## CaNiC [P42/mmc]
HSE12s results
volume: 16 Å³/atom

## PtZn3 [Pmm2, orthorhombic]
r2SCAN+SOC results
volume: 14 Å³/atom

## ZnYAl4 [Immm, orthorhombic]
SevenNet-l3i5 (machine-learned potential) results
volume: 19 Å³/atom

## ordered BeSn0.5Si0.5As2 [I-4, tetragonal], under biaxial strain of +1.6% in the (110) plane
PET-OMat-S (machine-learned potential) results
volume: 22 Å³/atom